{"compound": "interstitial Ni in organosilicate glass (SiCOH), CH3/Si = 1/3", "system": "defect charge +1, EF at mid-gap, mean over cells (lowest-energy site in each)", "method": "r²SCAN", "remark": "not checked against measurements; the glass is a bond-switching model", "solution energy (against bulk Ni) [eV]": 2.68, "solution energy (against a free Ni atom) [eV]": -1.91}
{"compound": "cubic zinc selenide (ZnSe)", "space_group": "F4̄3m", "system": "(111) face, 19.6 Å thick slab, stepped cut, 8.02 × 8.02 Å surface cell, γ = 60°, Se atom 0.72 Å below the topmost atom on one of the two faces", "method": "r²SCAN", "remark": "may depend on the slab's thickness", "Bader charge [e]": -0.77, "shortest Se-Zn distance [Å]": 2.397}
{"compound": "β-silicon nitride", "space_group": "P6₃/m", "system": "antisite Si on the N sublattice complexed with an Al-on-Si substitution, charge +1, spin 1/2, on the N site with 3 Si at a mean 1.73 Å, about C1 symmetry, nucleus: Si with 3 N at 1.70 to 1.73 Å and 1 Si at 2.21 Å, 2.21 Å from the atom with the most spin", "method": "HSE", "remark": "this charge is never the stable one; the isotropic part lacks core polarization", "principal ²⁹Si hyperfine value (smallest in size) [MHz]": -28.4, "principal ²⁹Si hyperfine value (middle in size) [MHz]": -28.7, "principal ²⁹Si hyperfine value (largest in size) [MHz]": -42.0}
{"compound": "polar orthorhombic (Pca21) ZrO2 with Tb on 12.5% of the cation sites and compensating vacancies on 3.12% of the O sites", "system": "stress-free, one quasi-random Zr28Tb4O62 cell, single domain, axis 1 the long one and 3 along the polarization as counted from fluorite", "method": "GGA-PBEsol", "remark": "not checked against measurements; a more distorted form of the stress-free polar phase is lower", "elastic constant C44 [GPa]": 66, "elastic constant C55 [GPa]": 64, "elastic constant C66 [GPa]": 94}
{"compound": "Ge (Fd-3m) with V on 0.781% of the Ge sites (3.4×10²⁰ cm⁻³)", "system": "periodic array of neutral dopants, at the undoped r2SCAN lattice, no spin-orbit coupling, conduction band edge taken at L", "method": "TASK on r2SCAN geometries", "remark": "the same calculation in HSE06 missed its lab check", "rise of the absorption edge (undoped host with as many holes in jellium) [eV]": 0.449, "optical effective mass (undoped host with as many holes in jellium) [m_e]": 0.250, "unscreened plasma energy (undoped host with as many holes in jellium) [eV]": 1.37}
{"compound": "bare (010) β-Ga₂O₃", "system": "O atom (bonded to C, and to Ga of the surface; accepting an H bond from O) of intact adsorbed hexafluoroacetylacetone (enol), at a coverage of 0.73/nm²", "method": "r2SCAN on r2SCAN+rVV10 geometries", "remark": "the surface is metastable, as it has a lower form; at best metastable, as a reacted form is lower; a bond of the surface opens", "Bader charge of O (ground state) [e]": -1.18, "Bader charge of O (with the core hole, counting its charge) [e]": -0.69, "adsorbate's gain of Bader electrons with the core hole (which overstates the charge transfer)": 0.32}
{"compound": "amorphous InGaZnO₄ surface carrying 6.9 × 10¹⁴ OH/cm²", "system": "band of the W-F stretch of F bonded to W (the highest in wavenumber of 3 such; one mode per cell) at the reacting site before the step O-WF5* + H2O → O-WF4(OH)* + HF (earlier: WF6 binds at O-H and loses F as HF), simulation cell of 1.2 nm²", "method": "rev-vdW-DF2", "remark": "not checked against measurements; one small patch, and a learned potential made the glass", "infrared intensity (per cell, field normal to the surface) [km/mol]": 17}
{"compound": "a Ga vacancy with added 2 H near the interface of Si3N4 on the polar faces of Al0.25Ga0.75N", "system": "3.2 Å into the Al0.25Ga0.75N from interface 1, the metal face, (0001), of Al0.25Ga0.75N against Si3N4", "method": "HSE", "remark": "one site in one model", "net spin moment (charge state +2) [μB]": 1, "largest Hirshfeld spin of one atom, on N (charge state +2) [μB]": 0.73}
{"compound": "ferroelectric orthorhombic hafnia", "system": "W-on-Hf substitution, charge 0, spin 1, about C1 symmetry, nucleus: Hf with 7 O at 2.04 to 2.25 Å, 3.51 Å from the atom with the most spin", "method": "DD-PBE0 on HSE06 geometries", "remark": "the electron may be partly the host's own", "net spin on the atom (in its Voronoi cell) [electrons]": 0.003}
{"compound": "germanium monovacancy near the interface of GeO₂ with the (001) face of germanium", "system": "d = 2.1 Å into Ge from interface 1, 4 bonded Ge neighbours", "method": "r²SCAN", "remark": "one site in one model; one charge is only metastable; the defect moves or rebonds away from this site; includes a wider rearrangement of the stack; not converged with the cell's size; the same calculation in HSE06 missed its lab check", "transition level above valence band of Ge (-2/-3) [eV]": 1.36}
{"compound": "Sc/W-codoped Hf₀.₅Zr₀.₅O₂ in the antipolar Pbca phase, 12.5 cation% Sc and 6.25 cation% W", "system": "fully relaxed, single Hf₁₃Zr₁₃Sc₄W₂O₆₄ SQS", "method": "r2SCAN+rVV10", "volume per cation site [Å³]": 32.94}
{"compound": "a-In–Ga–Zn–O with cation ratio In:Ga:Zn = 2:1:3", "system": "O atom (bonded to 2 In and 2 Zn; 3.97 Å from the defect) at interstitial H (charge -1; as H on metal; nearest metals Zn at 1.6 Å, Zn at 1.7 Å, Ga at 2.5 Å, Zn at 2.5 Å and Ga at 3.0 Å)", "method": "LAK on r2SCAN geometries", "remark": "such values missed their lab check; a learned potential made the glass; usually not the lowest form at this charge", "quadrupole coupling C_Q of ¹⁷O [MHz]": 2.91}
{"compound": "bare MgO(100)", "system": "band of the C-H stretch of CH3 bonded to N (the highest in wavenumber of 3 such; 2 modes per cell) at the reacting site after the step SiMe3(NMe2) → SiMe3* + NMe2*, 1.4 nm² cell", "method": "HSE06-D3(BJ)", "remark": "the product may have lower forms", "mean length of the stretching bonds [Å]": 1.095}
{"compound": "N on O's site near the interface of amorphous Al2O3 on β-Ga2O3(-201)", "system": "at a depth of 3.3 Å inside the β-Ga₂O₃, measured from interface 1", "method": "r²SCAN", "remark": "one site in one model; a metastable level in HSE06; the same calculation in HSE06 missed its lab check", "transition level above valence band of β-Ga2O3 (+2/+1) [eV]": 1.31, "transition level above valence band of β-Ga2O3 (+1/0) [eV]": 0.18}
{"compound": "alpha-bismuth(III) selenide", "system": "Pb-on-Bi substitution, using elemental reference phases for the atomic chemical potentials", "method": "r2SCAN+rVV10 with HSE06 band edges", "remark": "not checked against measurements", "formation energy with Fermi level in mid gap [eV]": -0.03, "most stable charge with Fermi level in mid gap [e]": -1}
{"compound": "diamond-cubic germanium", "space_group": "Fd3̄m", "system": "interstitial Li atom complexed with a Si substitutional, at the measured lattice, charge +1, atom: Ge with 3 Ge at 2.44 to 2.50 Å, 1 Si at 2.45 Å and 1 Li at 2.53 Å, 2.4 Å from the defect", "method": "PBEsol ΔSCF on r2SCAN geometries", "remark": "such values missed their lab check; one k-point can split like atoms by about 0.3 eV", "core-level Ge 2p binding-energy shift (relative to the perfect crystal) [eV]": 0.31}